Simulation summary

CaCuSb (space group P63/mmc) by r2SCAN meta-GGA (remark: doubtful: the average over energy may be far from the value at the Fermi level itself, and can even change the other way) → average DOS within approximately ±0.4 eV of the Fermi level 0.186 states/eV per atom